DFT results

Within r2SCAN meta-GGA, a neutral calcium interstitial (Ca_i) in orthorhombic CaZn intermetallic [Cmcm] (24 atoms per supercell) is found to have a density of states within about 0.4 eV of the Fermi level of 0.676 states/eV per atom. Within vdW-DF-C09, rhombohedral indium cobalt nickel antimonide In2CoNiSb2 (11-20) [R3m] (6.5-Å-thick slab) (remark: doubtful: it includes the strain energy of another functional's geometry) is found to have a surface energy of 1.09 J/m². The neutral silicon vacancy (Vac_Si) in tetragonal As2Si2TaV [P4mm] (24 atoms per supercell) was studied in HSE06 hybrid DFT, where its density of states within about 0.4 eV of the Fermi level equals 0.271 states/eV per atom. Within WC, rhombohedral CuLaO3 is found to have a density of states within about 0.4 eV of the Fermi level of 0.267 states/eV per atom. Pt substituting for Ni (next to 7 Ni and 5 Ti) in Ti2Ni3 [Cmcm] (8.33% Pt) was studied in r2SCAN+rVV10, where its density of states within about 0.4 eV of the Fermi level equals 0.709 states/eV per atom. tetragonal Ru2CoCuAl4 intermetallic [P4mm] was studied in PET-OMat-S (machine-learned potential), where its volume equals 13.1 Å³ per atom. trigonal cesium tantalum bromide Cs2TaBr6 (0001) [P-3m1] (18.8-Å-thick slab) was studied in HSE06 hybrid DFT, where its calculated band gap equals 0.00 eV. triclinic Ag2B2SSe3 [P1] was studied in r2SCAN meta-GGA, where its onset of strong absorption (10 per μm) equals 2.917 eV, its reflectance at 589 nm equals 26.78 %, its refractive index at 589 nm equals 3.145, its extinction coefficient at 589 nm equals 0.001, its refractive index at 193 nm equals 2.114 and its extinction coefficient at 193 nm equals 1.815. Within DFT (PBEsol), tetragonal cesium vanadium fluoride Cs2VF4 (001) [I4/mmm] (21.9-Å-thick slab) (remark: not the ground state) is found to have a surface energy of 0.08 J/m². Within DFT (PBEsol), orthorhombic Ag2STe (100) [Cmc21] (4.4-Å-thick slab) is found to have an electron affinity of 3.83 eV. hexagonal titanium gold zinc carbide Ti4AuZnC2 [P-6m2] was studied in DFT (PBEsol), where its volume equals 13.4 Å³ per atom. Within BEEF-vdW, the neutral ytterbium vacancy (V_Yb) in hexagonal ytterbium platinum boride YbPt2B [P6222] (36-atom supercell, referenced to the pure elements) (remark: doubtful: it includes the strain energy of another functional's geometry) is found to have a formation energy of 3.99 eV.